{"compound": "ZrPtAg", "space_group": "I4mm, tetragonal", "system": "in the TiPtAg lattice", "method": "PBEsol+SOC", "density of electronic states g(E) within roughly 0.2 eV on either side of the Fermi level [states/eV per atom]": 0.405}
{"compound": "YTiPt", "space_group": "P4/nmm, tetragonal", "method": "PET-OMat-S (machine-learned potential)", "average volume per atom [Å³ per atom]": 21.8}
{"compound": "LaAg3Au", "space_group": "Imm2", "method": "HSE06", "average volume per atom [Å³ per atom]": 22.2}
{"compound": "ordered WSi0.5Ge0.5", "space_group": "Cmmm, orthorhombic", "method": "r2SCAN-L", "density of electronic states g(E) within roughly 0.2 eV on either side of the Fermi level [states/eV per atom]": 0.689, "Fermi velocity averaged over the Fermi surface [10⁵ m/s]": 6.324}
{"compound": "cubic Li3Bi", "space_group": "Fm-3m", "method": "r2SCAN", "average volume per atom [Å³ per atom]": 18.7}
{"compound": "BeAg2GeS4", "space_group": "I-42m, tetragonal", "method": "PET-OMAD-S (machine-learned potential)", "compression modulus [GPa]": 74}
{"compound": "Rh3Sn", "space_group": "I4/mmm, tetragonal", "method": "vdW-DF3-opt2", "remark": "doubtful: it includes the strain energy of another functional's geometry", "energy relative to the P63/mmc phase [meV atom⁻¹]": 3.56}
{"compound": "V5Pt3", "space_group": "P-4m2, tetragonal", "method": "HSE06", "remark": "without LO-TO splitting", "highest phonon wavenumber at q = 0 (without LO–TO splitting) [cm-1]": 326}